Crystal	Symmetry	System	Theory	Energy relative to the unstrained cell [meV/atom]	Mean in-plane stress, positive in tension [GPa]
HfZrO4	Cmmm	+0.5% biaxial strain in the (100) plane	DFT-PBEsol	0.985	2.755